{"compound": "otavite (CdCO3)", "space_group": "R-3c", "system": "-3.6% biaxial strain in the (10-10) plane", "method": "PBE+D3", "strain energy [meV per atom]": 12.31, "direction-averaged in-plane stress σ_ip (positive for tension) [GPa]": -4.729}